Calculated properties

Crystal, Space group, Method, Lowest optical-branch frequency at the BZ center (negative for an imaginary mode) [cm-1]
MgSnN2, R3m, GGA-PBEsol, 120.0